Calculated properties

A copper-for-hafnium substitution in monoclinic hafnium oxide (P21/c) (charge 0, spin 1/2, about C1 symmetry, nucleus: Hf with 7 O at 2.06 to 2.16 Å, 2.06 Å from the atom with the most spin) was studied in PBEsol on HSE06 geometries (remark: hardly checked against measurements for such a metal; a lower, rearranged state exists; the isotropic part lacks core polarization), where its isotropic component of the ¹⁷⁷Hf hyperfine tensor equals -19.9 MHz and its axial hyperfine constant b of hafnium-177 with A∥ = a + 2b equals 0.50 MHz.